Within r2SCAN + one-dimensional multiphonon theory with HSE06 coupling, Ti in an interstitial position (Ti_i) in 4H-SiC (net spin 0 μB at charge +4 and 1 μB at charge +3) (remark: an unsure charge correction; one charge would lose its carrier to a band; the repulsion is overstated; depends on where the coupling is taken; such values missed their lab check badly, and real capture can be far faster) is found to have a direct NMP hole capture cross section, 300 K, charge state +3 of 2.1e-24 cm². Within LAK + Boltzmann transport with a constant mean free path, A15 V3Ir (Pm-3n) (r2SCAN structure) (remark: the same calculation in r2SCAN missed its lab check; the mean Hall coefficient's sign depends on the scattering that is assumed) is found to have an ordinary low-field Hall coefficient R_H at 295 K (negative for electrons) of -0.738 ×10⁻¹⁰ m³/C. Within hybrid DFT (HSE06), an interstitial O2 molecule in amorphous InGaZnO4 of low density (5.24 g/cm³) (at a site beside a void where it rests at charge 0 as a triplet O2 molecule, with O bonded to no metal, and O bonded to no metal) (remark: a learned potential made the glass; not checked against measurements, and a related check on crystals missed; one site in one model; includes a lasting rearrangement of the glass) is found to have an effective correlation energy U_eff of 0.36 eV. Within DFT (PBEsol), Ce-substituted Pca2₁ HfO2, 12.5% of cation sites ((111) film at -2% biaxial strain, one quasi-random Hf28Ce4O64 cell) (remark: not checked against measurements) is found to have a ⟨ε^S⟩, static relative permittivity of 24.3, a film k value (static, out-of-plane, fixed strain) of 25.7, a tr(ε_∞)/3 of 5.51, a long-axis (a) static dielectric constant, strain-clamped of 21.2, a static relative permittivity ε_r along the b axis at constant strain of 25.6 and an ε_cc(0) at fixed strain, c being the polar axis of 26.0. Within r2SCAN + Boltzmann transport with a constant relaxation time, LaIr3B2 (P6/mmm) (r2SCAN structure) (remark: this method missed its lab check on Hall coefficients for a constant mean free path; so anisotropic that a polycrystal's value can lie far from the mean) is found to have an ordinary low-field Hall coefficient R_H for B ∥ a at 295 K (negative for electrons) of 4.51 ×10⁻¹⁰ m³/C, an ordinary Hall resistivity per unit field ρ_H/B at 295 K for weak B along c (negative for electron-like conduction) of 5.19 ×10⁻¹⁰ m³/C and a directional mean of the ordinary Hall coefficient for ω_cτ ≪ 1 at 295 K (R_H < 0 for electrons) of 4.74 ×10⁻¹⁰ m³/C. The reaction OH(surface) + HBr(g) → Br(surface) + H2O(g) on hydroxylated monoclinic HfO2(001), with 7.6 bridging OH per nm², after replacing 0.9 OH per nm² by Br (1.05 nm² cell) was studied in HSE06//r2SCAN+rVV10 (remark: not checked against measurements), where its average ΔE of reaction over the coverage range from zero to the present coverage equals -0.07 eV. Within r2SCAN+rVV10, rock-salt MgO with 4 Be for Mg in 16 formula units (one quasi-random cell, (001) film at -1% biaxial strain, space group P1) (remark: not checked against measurements) is found to have a theoretical band gap of 5.59 eV. the gas-phase dissociative electron attachment e⁻ + In(C5Me5)Me2 → In(C5Me5)Me + CH3⁻ was studied in ωB97M-V//ωB97X-D3(BJ) (remark: not checked against measurements), where its 0 K thermochemical limit for the reaction equals 2.43 eV.